Calculated properties

## wurtzite gallium nitride, complex formed by Ga-site Mn and N-site S, ground-state structure at each charge state q
DD-r²SCAN results
remark: the pair may not be bound; not checked against measurements
transition level above valence band (+2/+1): 0.51 eV
pressure coefficient of the transition level's height above the valence band (+2/+1): 10 meV/GPa
pressure coefficient of the transition level's depth below the conduction band (+2/+1): 28 meV/GPa

## amorphous In-Ga-Zn oxide (In:Ga:Zn = 3:1:2), In atom (with a share of the trapped electrons; neighbours O at 2.10, 2.20, 2.33 and 2.42 Å; nearest metal In at 2.78 Å; 1.88 Å from the defect) at an O vacancy (charge 0; the missing O was bonded to 3 In and 1 Ga; nearest metals In at 1.9 Å, In at 2.1 Å, In at 2.3 Å, Ga at 2.9 Å and Zn at 3.3 Å)
DFT (r2SCAN) results
remark: such values missed their lab check, which had only other elements; a learned potential made the glass
quadrupole coupling C_Q of ¹¹⁵In: -363 MHz
field-gradient asymmetry η: 0.32